Calculated properties

evGW0@r2SCAN run on trigonal Zn7CaO8 (P3m1) finished: theoretical minimum vertical band gap = 3.019 eV
evGW0@r2SCAN run on Cs2AgIrCl6 (P-3m1) finished: theoretical minimum vertical band gap = 4.953 eV